formula & case & theory & remark & result \\
\hline
bare β-Si$_{3}$N$_{4}$ (0001) surface & surface Si atom (bonded to 3 N, and to As of the adsorbate; 0.3 Å below the adsorbate-free surface's top heavy atom) beside reacted AsH3 (split into AsH (on N and Si), H (on Si) and H (on N)), θ = 0.67 nm⁻² & r2SCAN ΔSCF on r2SCAN+rVV10 geometries & its lab check passed, but had no case like this; the surface is metastable, as it has a lower form; other products may be lower & Si 2p3/2 BE (vs. E$_{vac}$ of the adsorbate-free surface, one-point calibration to experiment) 106.61 eV; Si 2p3/2 binding energy shift relative to the substrate peak -0.20 eV; Si 2p3/2 initial-state shift vs. the substrate line 0.07 eV; relaxation contribution to the Si 2p3/2 chemical shift with respect to the substrate peak -0.27 eV \\
(2×1)-reconstructed Si(100) surface with one Si–OH and one Si–H per dimer, all Si–OH on the same side of the row & surface Si atom (bonded to O and 2 Si, and to Cl of the adsorbate; 1.5 Å below the adsorbate-free surface's top heavy atom) beside reacted GeCl4 (split into Cl3Ge (on Si) and Cl (on Si)), θ = 0.85 nm⁻² & PBEsol ΔSCF on r2SCAN+rVV10 geometries & its lab check passed, but had no case like this; the surface is metastable, as it has a lower form; includes a rearrangement of the slab; other products may be lower & Si 2p3/2 BE (vs. E$_{vac}$ of the adsorbate-free surface, one-point calibration to experiment) 105.24 eV; Si 2p3/2 binding energy shift relative to the substrate peak 1.53 eV \\